Calculated properties

When a Si atom (in C3H9Si; bonded to 3 C, and to O of the surface) of the adsorbed product of the step SiMe3(NMe2) → SiMe3* + NMe2* on bare MgO(100) surface (surface coverage 0.71 nm⁻²) is calculated with HSE06 ΔSCF on r²SCAN+rVV10 geometries (remark: not checked against measurements; the product may have lower forms), the core-level Si 2p3/2 binding-energy shift (relative to Si bonded to N and 3 C in gaseous SiMe3(NMe2)) is -0.56 eV. When an isolated Ir adatom on Ir(111) with 0.25 ML of Ta substituted into the surface layer is calculated with r²SCAN+rVV10 (remark: the added element's arrangement is assumed), the distance to the nearest Ir atom (at the easiest hop's saddle) is 2.42 Å, the height above the clean surface's outermost atom (at the easiest hop's saddle) is 1.86 Å, the Bader charge (at the easiest hop's saddle) is -0.21 e and the magnitude of its Hirshfeld spin moment (at the easiest hop's saddle) is 1.25 μB.